Calculated properties

crystal, space group, method, compression modulus [GPa]
trigonal Ba4B2O6BrCl, P3m1, MACE-MPA-0 (machine-learned potential), 40